DFT results

[PBEsol on r2SCAN+rVV10 geometries] MFM capacitor at V = 0 (film: Pca21 HfO₂ (001), both electrodes: WN (0001) with N termination), single-domain film of 8 cation layers, sharp interfaces, WN (NiAs structure) strained to the film lattice, P relative to cubic fluorite (remark: the same calculation in r2SCAN+rVV10 missed its lab check; the electrode is strained by up to 6.7%; an electrode reconstructed; includes any change in the interface's bonding): electron barrier change ΔΦ_n upon polarization switching (away from the electrode minus toward it) = -2.39 eV
[HSE06 (relaxed in HSE06)] F on O's site in amorphous In-Ga-Zn oxide (In:Ga:Zn = 1:1:4), at an O site originally bonded to Ga at 1.84 Å, Zn at 1.92 Å, In at 2.17 Å, Fermi level at the conduction band minimum, against ½F2 and ½O2 (remark: a learned potential made the glass; not checked against measurements; one site in one model): E_form, charge state +1 = -1.11 eV, E_form, charge state -1 = 0.07 eV
[ωB97M-V//ωB97X-D3(BJ)] gas-phase dissociation Ti(NEtMe)2⁻ → Ti(NEtMe)⁻ + NEtMe (remark: not checked against measurements; spin-contaminated): dissociation energy at 0 K = 3.09 eV
[B2GP-PLYP-D3(BJ)//ωB97X-D3(BJ)] the gas-phase dissociative electron attachment e⁻ + AlH2(hmds) → AlH2 + hmds⁻, hmds: bis(trimethylsilyl)amido (remark: not checked against measurements): reaction threshold energy from thermochemistry at 0 K = 2.23 eV
[ωB97X-D3(BJ)] gaseous Sn(vinyl)3⁻, singlet, anion of: trivinyltin: zero-point energy = 3.349 eV
[DFT-r2SCAN] non-crystalline In–Ga–Zn oxide with [In]:[Ga]:[Zn] = 3:2:1, O atom (bonded to 2 In and 2 Ga; 3.64 Å from the defect) at an O vacancy (charge +2; the missing O was bonded to 2 In and 1 Ga; nearest metals In at 2.2 Å, Ga at 2.3 Å, In at 2.6 Å, In at 3.0 Å and Ga at 3.4 Å) (remark: not checked against measurements; a learned potential made the glass; without the cell's charged background, about 0.2 eV higher per unit of positive charge; with the core hole its sign may differ): initial-state chemical shift of the O 1s binding energy from its mean in the defect-free film = 0.97 eV, ΔE_B(O 1s, initial state) with respect to the same site in the defect-free cell = 0.26 eV
[RPBE] Σ53 (6-41)[11-2] symmetric tilt grain boundary in fcc Ir (remark: not checked against measurements): work of separation, W_sep = 3.78 J m⁻²
[harmonic transition-state theory on r2SCAN+rVV10//rev-vdW-DF2] MoHO₂Cl + H → MoO₂Cl + H₂ reaction with all species adsorbed on Mo(110) (remark: the same calculation in rev-vdW-DF2 missed its lab check on barriers): lg(k_f/s⁻¹) at 200 °C, site-normalised, unit coverages = -0.4, lg(k_f/s⁻¹) at 300 °C, site-normalised, unit coverages = 2.1, lg(k_f/s⁻¹) at 400 °C, site-normalised, unit coverages = 3.8, log10 of the reverse rate coefficient in s⁻¹ per surface site at 300 °C, for unit coverages of the reacting species = 9.3
[ωB97M-V/SMD//B3LYP-D4 with no outer waters] water-solvated anion C₃H₆NO₂S⁻, singlet, protonated at thiol S; ligand, in any protonation state: L-cysteinate: net atomic charge of the most negative donor atom from IAO population analysis = -0.78 e, maximum hydrogen IAO charge = 0.290 e
[HSE06-D3(BJ) on r2SCAN+rVV10 geometries] atomic selenium (one atom) on free-standing single-layer graphene with one V_C defect (remark: r2SCAN+rVV10 missed the one such barrier measured; partly strain, at r2SCAN+rVV10's lattice constant): ΔE from the free atom to the saddle point for through-sheet diffusion = -2.02 eV
[HSE06 band edges on the r2SCAN+rVV10 line-up] zero-bias junction of w-GaN(0001) with O-terminated RuO₂(101) on both sides, 8 cation layers, rutile RuO₂ strained to match the film, single-domain state (remark: this method missed its lab check; the electrode is strained by up to 5.2%; an electrode reconstructed; an interface reacted; in GaN, electron barriers came out too high and hole barriers too low): E_C − E_F at the interface that the polarisation points away from = 2.06 eV, n-type Schottky barrier with polarisation pointing towards the interface = 1.26 eV, hole injection barrier at the electrode from which the polarization points away = 1.22 eV, φ_Bp at the interface where P points from the film into the electrode = 2.02 eV
[PBE0-D3(BJ)/SMD//B3LYP-D4] aqueous cleavage of the Si-O bond of Si(OH)2-O in the ring Si(OH)2O(Si(OH)2O) (a cluster model of strained SiO2) by HF, explicit solvation by 3 further H2O, 1 mol dm⁻³ etchant, by an associative mechanism (remark: this method missed its lab check): Gibbs free energy barrier at 25 °C (largest rise from the reactants or any preceding minimum) = 25.1 kJ/mol, log10 k (Eyring, per bond, k in s⁻¹, 25 °C, 1 M etchant) = 8.4